Simulation summary

intermetallic SrLi2Pt (Cmcm, no. 63) by GGA-PBEsol => density of states within about 0.2 eV of the Fermi level 0.303 states/eV per atom, shear modulus (Hill average) 16.59 GPa, Young's modulus (Hill average) 42.78 GPa, Poisson's ratio (Hill average) 0.289, longitudinal speed of sound in a polycrystal 3.162 km/s, transverse speed of sound in a polycrystal 1.721 km/s
TiNi6Ge (titanium nickel germanide) (P4/mmm, no. 123) by r²SCAN => elastic constant C33 295.6 GPa, elastic constant C44 134.1 GPa, Poisson's ratio (Hill average) 0.298, longitudinal speed of sound in a polycrystal 6.298 km/s, transverse speed of sound in a polycrystal 3.380 km/s, elastic Debye temperature 502.2 K